HISS run on monoclinic HfO2 (P21/c), Mo on Hf's site, net spin 2 μB at charge 0 and 3 μB at charge -1 (remark: such values missed their lab check) finished: relaxation energy (charge 0, from the geometry of charge -1) = 1.39 eV, Huang Rhys factor (charge 0, from the geometry of charge -1) = 32, effective phonon energy (charge 0, along the 0/-1 configuration coordinate) = 39 meV, relaxation energy (charge -1, from the geometry of charge 0) = 1.54 eV, Huang Rhys factor (charge -1, from the geometry of charge 0) = 43, effective phonon energy (charge -1, along the 0/-1 configuration coordinate) = 32 meV
DD-r2SCAN run on Si, pair made of tin on a lattice site and the hydrogen interstitial, overall spin moment 0 μB when the defect charge is +1, 1 μB when it is 0, metastable arrangement when it is +1 (remark: one charge is never the lowest (negative U); such values missed their lab check) finished: relaxation energy (charge +1, from the geometry of charge 0) = 0.08 eV, Huang Rhys factor (charge +1, from the geometry of charge 0) = 5.4, effective phonon energy (charge +1, along the +1/0 configuration coordinate) = 15 meV, relaxation energy (charge 0, from the geometry of charge +1) = 0.10 eV, Huang Rhys factor (charge 0, from the geometry of charge +1) = 5.9, effective phonon energy (charge 0, along the +1/0 configuration coordinate) = 17 meV
HSE06 run on AlN, pair made of beryllium on the aluminum site and an aluminum vacancy defect, μ_tot(q = +2) = 2 μB, μ_tot(q = +1) = 1 μB (remark: the same atoms are lower as another defect; such values missed their lab check) finished: relaxation energy (charge +2, from the geometry of charge +1) = 0.77 eV, Huang Rhys factor (charge +2, from the geometry of charge +1) = 11, effective phonon energy (charge +2, along the +2/+1 configuration coordinate) = 60 meV, relaxation energy (charge +1, from the geometry of charge +2) = 0.69 eV, Huang Rhys factor (charge +1, from the geometry of charge +2) = 9.8, effective phonon energy (charge +1, along the +2/+1 configuration coordinate) = 60 meV
HISS run on wurtzite GaN (P63mc), interstitial Ni, net spin 2 μB at charge +2 and 1 μB at charge +1 (remark: such values missed their lab check) finished: relaxation energy (charge +2, from the geometry of charge +1) = 1.04 eV, Huang Rhys factor (charge +2, from the geometry of charge +1) = 41, effective phonon energy (charge +2, along the +2/+1 configuration coordinate) = 23 meV, relaxation energy (charge +1, from the geometry of charge +2) = 0.91 eV, Huang Rhys factor (charge +1, from the geometry of charge +2) = 40, effective phonon energy (charge +1, along the +2/+1 configuration coordinate) = 20 meV
r²SCAN run on MgO, sulfur on the oxygen site, μ_tot(q = +4) = 0 μB, μ_tot(q = +3) = 1 μB (remark: one charge is never the lowest (negative U); the spin is unsure; an unsure charge correction; one charge would lose its carrier to a band; such values missed their lab check) finished: relaxation energy (charge +3, from the geometry of charge +4) = 3.50 eV
DD-r2SCAN run on α-quartz SiO2 (P3221), Mg on Si's site next to interstitial H, net spin 1 μB at charge 0 and 0 μB at charge -1 (remark: such values missed their lab check) finished: relaxation energy (charge 0, from the geometry of charge -1) = 1.66 eV, Huang Rhys factor (charge 0, from the geometry of charge -1) = 44, effective phonon energy (charge 0, along the 0/-1 configuration coordinate) = 32 meV, relaxation energy (charge -1, from the geometry of charge 0) = 1.88 eV, Huang Rhys factor (charge -1, from the geometry of charge 0) = 48, effective phonon energy (charge -1, along the 0/-1 configuration coordinate) = 34 meV
r²SCAN run on sapphire (Al2O3), gold interstitial, overall spin moment 0 μB when the defect charge is +1, 1 μB when it is 0, metastable arrangement when it is 0 (remark: one charge is never the lowest (negative U); it has rearranged away from the named sites; such values missed their lab check) finished: relaxation energy (charge +1, from the geometry of charge 0) = 2.01 eV, Huang Rhys factor (charge +1, from the geometry of charge 0) = 57, effective phonon energy (charge +1, along the +1/0 configuration coordinate) = 30 meV, effective phonon energy (charge 0, along the +1/0 configuration coordinate) = 28 meV, emission width at 0 K (hole capture at charge 0) = 0.64 eV
DD-r2SCAN run on beta-Ga2O3, carbon on the oxygen site, O site type: 3 × Ga at mean 1.87 Å, spin polarization 1 μB at q = +1 and 0 μB at q = 0 (remark: one charge is never the lowest (negative U); such values missed their lab check) finished: relaxation energy (charge +1, from the geometry of charge 0) = 1.39 eV, Huang Rhys factor (charge +1, from the geometry of charge 0) = 32, effective phonon energy (charge +1, along the +1/0 configuration coordinate) = 38 meV, relaxation energy (charge 0, from the geometry of charge +1) = 1.62 eV, Huang Rhys factor (charge 0, from the geometry of charge +1) = 33, effective phonon energy (charge 0, along the +1/0 configuration coordinate) = 45 meV
r²SCAN run on HfSiO4 (I41/amd), vacancy of Hf, net spin 1 μB at charge +1 and 0 μB at charge 0 (remark: from an extrapolated curve; such values missed their lab check) finished: relaxation energy (charge +1, from the geometry of charge 0) = 0.71 eV, Huang Rhys factor (charge +1, from the geometry of charge 0) = 18
HSE06 run on zinc-blende SiGe (F-43m), cobalt interstitial, ordered compound, not a random alloy, M_tot(q = +1) = 2 μB, M_tot(q = 0) = 3 μB (remark: such values missed their lab check) finished: relaxation energy (charge +1, from the geometry of charge 0) = 0.01 eV, Huang Rhys factor (charge +1, from the geometry of charge 0) = 0.36, effective phonon energy (charge +1, along the +1/0 configuration coordinate) = 30 meV, relaxation energy (charge 0, from the geometry of charge +1) = 0.01 eV, Huang Rhys factor (charge 0, from the geometry of charge +1) = 0.35, effective phonon energy (charge 0, along the +1/0 configuration coordinate) = 30 meV
HSE06 run on GaAs, titanium on the gallium site, μ_tot(q = +1) = 0 μB, μ_tot(q = 0) = 1 μB (remark: such values missed their lab check) finished: relaxation energy (charge +1, from the geometry of charge 0) = 0.13 eV, Huang Rhys factor (charge +1, from the geometry of charge 0) = 6.0, effective phonon energy (charge +1, along the +1/0 configuration coordinate) = 21 meV, relaxation energy (charge 0, from the geometry of charge +1) = 0.13 eV, Huang Rhys factor (charge 0, from the geometry of charge +1) = 6.0, effective phonon energy (charge 0, along the +1/0 configuration coordinate) = 21 meV
r²SCAN run on beta-Si3N4 (P63/m), Au on Si's site, net spin 1 μB at charge 0 and 0 μB at charge -1 (remark: the spin is unsure; such values missed their lab check) finished: relaxation energy (charge 0, from the geometry of charge -1) = 0.51 eV, Huang Rhys factor (charge 0, from the geometry of charge -1) = 13, effective phonon energy (charge 0, along the 0/-1 configuration coordinate) = 28 meV, relaxation energy (charge -1, from the geometry of charge 0) = 0.58 eV, Huang Rhys factor (charge -1, from the geometry of charge 0) = 14, effective phonon energy (charge -1, along the 0/-1 configuration coordinate) = 30 meV